{"formula": "gamma-germanium nitride", "sg": "Fd-3m, no. 227", "xc": "r2SCAN", "cohesion energy [eV/atom]": 4.46}
{"formula": "KAsSe2", "sg": "Cc", "xc": "r2SCAN", "cohesion energy [eV/atom]": 2.92}
{"formula": "cubic calcium titanate", "sg": "Pm-3m, no. 221", "case": "r²SCAN-relaxed geometry", "xc": "AFQMC", "cohesion energy [eV/atom]": 6.30}
{"formula": "MgAgAs-type hafnium nickel tin", "xc": "r2SCAN", "cohesion energy [eV/atom]": 5.45}
{"formula": "åkermanite (dicalcium magnesium disilicate)", "xc": "r2SCAN", "cohesion energy [eV/atom]": 6.15}
{"formula": "HfGeO4", "sg": "I41/a", "xc": "r2SCAN", "cohesion energy [eV/atom]": 6.43}
{"formula": "orthorhombic GeS", "sg": "Pnma", "case": "on the r2SCAN+rVV10 structure", "xc": "RPA", "cohesion energy [eV/atom]": 3.55, "measured": "cohesive energy = 715 kJ/mol (heats of formation)"}
{"formula": "A15 niobium-germanium", "xc": "r2SCAN", "cohesion energy [eV/atom]": 6.13}
{"formula": "tetragonal sodium thioantimonate", "xc": "r2SCAN", "cohesion energy [eV/atom]": 3.14}
{"formula": "In4Se3", "sg": "Pnnm", "xc": "r2SCAN+rVV10", "cohesion energy [eV/atom]": 3.22}
{"formula": "graphite (carbon)", "sg": "P6_3/mmc, no. 194", "xc": "r2SCAN", "cohesion energy [eV/atom]": 7.61, "measured": "cohesive energy = 7.39 eV per atom (graphite)"}
{"formula": "Al1 Au2 Hf1", "sg": "Fm-3m, no. 225", "xc": "r2SCAN", "cohesion energy [eV/atom]": 4.72}
{"formula": "niobium pentaiodide", "sg": "P-1, no. 2", "xc": "r2SCAN", "cohesion energy [eV/atom]": 2.65}
{"formula": "Cu2 Rb1 S4 V1", "sg": "Ama2, no. 40", "xc": "r2SCAN+rVV10", "cohesion energy [eV/atom]": 4.27}
{"formula": "strontium copper oxychloride", "sg": "I4/mmm, no. 139", "xc": "r2SCAN", "cohesion energy [eV/atom]": 4.63}
{"formula": "karrooite (magnesium dititanate)", "xc": "r2SCAN", "cohesion energy [eV/atom]": 6.43}